Computed values

formula, symmetry, case, theory, remark, E_surf [J/m²]
AuRhZr(100) surface, "I4mm, #107", film thickness 8.5 Å, r²SCAN, -, 2.04
BiHf4AsP2(11-20) surface, "P-6m2, #187", film thickness 9.3 Å, LDA, doubtful: it includes the strain energy of another functional's geometry, 1.97
WFe2Al, P4/mmm, "(110) surface, 12.1 Å film", optB86b-vdW, doubtful: it includes the strain energy of another functional's geometry, 2.77
Sc4CN(010) surface, "C2/m, #12", film thickness 8.1 Å, HSE06, doubtful: it includes the strain energy of another functional's geometry, 2.01